First-principles data

Within DFT-r2SCAN, MgSeO3 (No. 62) is found to have a net magnetic moment μ of 0.00 Bohr magnetons per atom.

yttrium germanide (Y3Ge5) (No. 43) was studied in r²SCAN, intrinsic part, bands filled at 300 K, where its r2SCAN SHC equals -94 ħ/e S/cm and its r2SCAN spin Hall conductivity with spin polarization parallel to the spin current equals 163 ħ/e S/cm.